Cs2CdSn (space group Cmcm); G0W0 from r2SCAN; electrons' onset of fast impact ionisation by G0W0: 2.7 eV; holes' onset of fast impact ionisation by G0W0: 2.4 eV; lifetime of electrons 15 eV above the conduction bottom by G0W0: 0.51 fs; theoretical band gap by G0W0, as the ionisation rates use it: 0.72 eV
MoTe2 (space group P63/mmc); G0W0 from r2SCAN; electrons' onset of fast impact ionisation by G0W0: 3.2 eV; theoretical band gap by G0W0, as the ionisation rates use it: 0.80 eV; holes' onset of fast impact ionisation by G0W0: 3.1 eV; lifetime of electrons 15 eV above the conduction bottom by G0W0: 0.54 fs; vs observed: band gap 1.0 eV (2H)
Zn3In2F8 (space group C2/m); G0W0 from r2SCAN; electrons' onset of fast impact ionisation by G0W0: 7.4 eV; theoretical band gap by G0W0, as the ionisation rates use it: 5.05 eV; lifetime of electrons 15 eV above the conduction bottom by G0W0: 1.13 fs
orthorhombic Sr2Si; G0W0 from r2SCAN; electrons' onset of fast impact ionisation by G0W0: 2.9 eV; theoretical band gap by G0W0, as the ionisation rates use it: 0.93 eV; lifetime of electrons 15 eV above the conduction bottom by G0W0: 0.27 fs
ordered FeSe1.5S0.5 (space group P21); G0W0 from r2SCAN; electrons' onset of fast impact ionisation by G0W0: 2.2 eV; theoretical band gap by G0W0, as the ionisation rates use it: 0.95 eV; holes' onset of fast impact ionisation by G0W0: 2.8 eV; lifetime of electrons 15 eV above the conduction bottom by G0W0: 0.51 fs
Cd2Hf(CN2)N2 (space group P-3m1); G0W0 from r2SCAN; electrons' onset of fast impact ionisation by G0W0: 6 eV; theoretical band gap by G0W0, as the ionisation rates use it: 1.36 eV; holes' onset of fast impact ionisation by G0W0: 7.1 eV; lifetime of electrons 15 eV above the conduction bottom by G0W0: 0.80 fs
Li2AgPO4 (space group Pmn21); G0W0 from r2SCAN; electrons' onset of fast impact ionisation by G0W0: 12.6 eV; theoretical band gap by G0W0, as the ionisation rates use it: 5.05 eV; holes' onset of fast impact ionisation by G0W0: 19.7 eV; lifetime of electrons 15 eV above the conduction bottom by G0W0: 3.13 fs
LiMg2GeO3N (space group Pmn21); G0W0 from r2SCAN; electrons' onset of fast impact ionisation by G0W0: 12.0 eV; theoretical band gap by G0W0, as the ionisation rates use it: 5.30 eV; holes' onset of fast impact ionisation by G0W0: 13.1 eV; lifetime of electrons 15 eV above the conduction bottom by G0W0: 2.54 fs
HfBr2 (space group P63/mmc); G0W0 from r2SCAN; electrons' onset of fast impact ionisation by G0W0: 3 eV; theoretical band gap by G0W0, as the ionisation rates use it: 1.24 eV; holes' onset of fast impact ionisation by G0W0: 6.0 eV; lifetime of electrons 15 eV above the conduction bottom by G0W0: 0.55 fs
Ta9VO25 (space group I-4); G0W0 from r2SCAN; electrons' onset of fast impact ionisation by G0W0: 9.3 eV; theoretical band gap by G0W0, as the ionisation rates use it: 4.44 eV; holes' onset of fast impact ionisation by G0W0: 16.3 eV; lifetime of electrons 15 eV above the conduction bottom by G0W0: 1.37 fs
Cs2MgTiSi2 (space group P-4m2); G0W0 from r2SCAN; electrons' onset of fast impact ionisation by G0W0: 2.2 eV; theoretical band gap by G0W0, as the ionisation rates use it: 0.64 eV; holes' onset of fast impact ionisation by G0W0: 1.7 eV; lifetime of electrons 15 eV above the conduction bottom by G0W0: 0.46 fs
SrLu2H4O2 (space group P-3m1); G0W0 from r2SCAN; electrons' onset of fast impact ionisation by G0W0: 7.8 eV; theoretical band gap by G0W0, as the ionisation rates use it: 3.58 eV; holes' onset of fast impact ionisation by G0W0: 16.4 eV; lifetime of electrons 15 eV above the conduction bottom by G0W0: 0.79 fs